Computed values

hexagonal Mg3BN3 (P63/mmc, no. 194) by r2SCAN+rVV10 => mass per unit volume 2.42 g/cm³, energy relative to competing phases 23 meV atom⁻¹, crystal binding energy relative to isolated atoms 4.80 eV per atom; vs measured: density = 2.39 g/cm³ (hexagonal, Mg3BN3(I), low-pressure phase)